Calculated properties

At the r2SCAN molecular dynamics level, the recoil ejection of AlCl from the surface of initially bare Al(110), then modified (added Cl: 1.1 per nm²) (kick along the outward normal to the group fragment of 1 Al and 1 Cl as a whole, which has 7 Al-Al bonds to the surface and whose Al lies 2.15 Å below the highest atom, 0.90 nm² cell at 0 K, one trajectory after a recoil of 2.704 eV) shows a force pulling the fragment of 1 Al and 1 Cl back (at 20.77 fs) of 1.18 eV/Å, a force pulling the fragment of 1 Al and 1 Cl back (at 38 fs) of 1.29 eV/Å, a force pulling the fragment of 1 Al and 1 Cl back (at 65.19 fs) of 1.04 eV/Å, a force pulling the fragment of 1 Al and 1 Cl back (at 92.46 fs) of 0.68 eV/Å, a force pulling the fragment of 1 Al and 1 Cl back (at 135.31 fs) of 0.47 eV/Å and a force pulling the fragment of 1 Al and 1 Cl back (at 189.85 fs) of 0.18 eV/Å.